Simulation summary

| compound | case | method | remark | result |
|---|---|---|---|---|
| amorphous WO3 with 4.1 OH per nm² (a model of tungsten's native oxide) | reaction O-[C3H9Si]* + MoCl5 → O-MoCl4* + [C3H9Si]Cl at a full inhibitor layer of (dimethylamino)trimethylsilane (bound by SiMe3(NMe2) + H* → SiC3H9* + C2H7N; 2.7 per nm²), less one molecule per cell,, 1.46 nm² cell | r2SCAN+rVV10 | an unconfirmed saddle; one patch of a glass that a learned potential made | reacting Si-Cl distance at the transition state 2.49 Å; reacting Mo-O distance at the transition state 2.00 Å; reacting Si-O distance at the transition state 2.21 Å; reacting Mo-Cl distance at the transition state 2.44 Å |
| a-TiO2 with an OH site density of 4.1 sites/nm² | reaction O-[C4H12NSi]* + HfCl4 → O-HfCl3* + [C4H12NSi]Cl* at a full inhibitor layer of bis(dimethylamino)dimethylsilane (bound by SiMe2(NMe2)2 + H* → SiC4H12N* + C2H7N; 2.0 per nm²), less one molecule per cell,, 1.46 nm² cell | r2SCAN+rVV10 | one patch of a glass that a learned potential made | reacting Si-Cl distance at the transition state 2.34 Å; reacting Hf-O distance at the transition state 2.05 Å; reacting Si-O distance at the transition state 2.08 Å; reacting Hf-Cl distance at the transition state 2.64 Å |
| a-SiO2 with an OH site density of 4.1 sites/nm² | reaction O-[C3H9Si]* + HfCp2Cl2 → O-Hf(C5H5)2Cl* + [C3H9Si]Cl (HfCp2Cl2 = dichlorobis(cyclopentadienyl)hafnium) at a full inhibitor layer of (dimethylamino)trimethylsilane (bound by SiMe3(NMe2) + H* → SiC3H9* + C2H7N; 2.8 per nm²), less one molecule per cell,, 1.45 nm² cell | r2SCAN+rVV10 | one patch of a glass that a learned potential made; the slab has a lower form | reacting Si-Cl distance at the transition state 2.45 Å; reacting Hf-O distance at the transition state 2.49 Å; reacting Si-O distance at the transition state 2.24 Å; reacting Hf-Cl distance at the transition state 2.57 Å |